First-principles data

Formula  Case  Theory  Remark  Result
amorphous In-Zn-O with In:Zn = 5:1  O atom (bonded to 4 In; 2.93 Å from the defect) at interstitial H (charge -1; as a hydroxyl; nearest metals Zn at 2.5 Å, In at 2.6 Å, In at 2.9 Å, In at 2.9 Å and In at 3.0 Å)  DFT (r2SCAN)  such values missed their lab check; a learned potential made the glass; it may ionize in a larger cell; metals trap two of the electrons, and in HSE06 such forms are almost never as stable as charge +1  ¹⁷O C_Q -2.09 MHz; asymmetry parameter of the nuclear quadrupole interaction 0.48
amorphous In-Ga-Zn oxide (In:Ga:Zn = 2:3:1)  O atom (bonded to 2 In, 1 Ga and 1 Zn; 2.67 Å from the defect) at interstitial H (charge -1; as a hydroxyl; nearest metals Ga at 2.1 Å, Ga at 2.3 Å, In at 2.4 Å, Zn at 2.7 Å and Zn at 3.2 Å)  LAK on r2SCAN geometries  such values missed their lab check; a learned potential made the glass; the structure isn't a minimum in HSE06; metals trap two of the electrons, and in HSE06 such forms are almost never as stable as charge +1  ¹⁷O C_Q 3.25 MHz
amorphous InGaZnO_x (In/Ga/Zn molar ratio 2/1/2)  O atom (bonded to 2 In, 1 Ga and 1 Zn; 2.98 Å from the defect) at interstitial H (charge -1; as H on metal; nearest metals Zn at 1.7 Å, Zn at 1.8 Å, In at 3.0 Å, Ga at 3.0 Å and In at 3.2 Å)  DFT (r2SCAN)  such values missed their lab check; a learned potential made the glass; usually not the lowest form at this charge  ¹⁷O C_Q 2.71 MHz; asymmetry parameter of the nuclear quadrupole interaction 0.89
amorphous Ga-Zn oxide (Ga:Zn = 1:2)  O atom (bonded to 1 Ga and 3 Zn; 3.97 Å from the defect) at interstitial H (charge +1; as a hydroxyl; nearest metals Zn at 2.3 Å, Zn at 2.5 Å, Ga at 2.6 Å, Zn at 2.8 Å and Ga at 2.9 Å)  HSE06 on r2SCAN geometries  such values missed their lab check; a learned potential made the glass; includes a lasting rearrangement of the glass  ¹⁷O C_Q -3.16 MHz